Formula; System; Method; Remark; Absolute IR intensity A per cell (E-field perpendicular to the surface) [km/mol]
otherwise hydrogen-saturated 2×1 silicon (001) surface; "band of the bend of GeH bonded to Ge and two Si (4 modes per cell) at the reacting site after the step Cl* + H* → HCl(g) (with one atom from each of two neighbouring top atoms that aren't dimerised (GeH-Cl and GeH-H); each site atom also has an outer H), 2.4 nm² surface cell"; r²SCAN+rVV10; "not checked against measurements; this method's intensities are noisy on Si and Ge, and weak ones by twofold or more; the product may have lower forms"; 0.3
a-SiO2 with 4.1 surface OH sites per nm²; "band of the torsion of CH3 bonded to N (mixed with the rock of CH3 bonded to N; one mode per cell) at the reacting site before the step O-H* + O-Hf(C5H5)(NMe2)2* → (O)2Hf(C5H5)(NMe2)* + HNMe2 (earlier: HfCp(NMe2)3 binds at O-H and loses NMe2 as HNMe2), 1.5 nm² surface cell"; GGA-PBEsol; "not checked against measurements; one small patch, and a learned potential made the glass"; 0.2
pristine (0001) face of beta-Si3N4; band of the antisymmetric C-H stretch of CH3 bonded to C (6 modes per cell) at the reacting site after the step Hf(NEtMe)4 → Hf(NEtMe)3* + NEtMe*, 1.5 nm² surface cell; GGA-PBEsol; "not checked against measurements; the product may have lower forms"; 9.9
bare m-HfO2(-111); "band of the Si-O stretch of O bonded to two Hf and Si (mixed with the skeletal bend at Si bonded to three C and O; one mode per cell) at the reacting site after the step SiMe3(NMe2) → SiMe3* + NMe2*, 1.3 nm² surface cell"; GGA-PBEsol; "not checked against measurements; the product may have lower forms"; 160
hydroxylated α-Al2O3(0001) (15.3 bridging OH/nm²); band of the C-C stretch of CH3 bonded to C (one mode per cell) at the reacting site after the step O-H* + Hf(MeCp)2Me(OMe) → O-Hf(MeCp)2(OMe)* + CH4, 1.4 nm² surface cell; GGA-PBEsol; "not checked against measurements; the product may have lower forms"; 0.2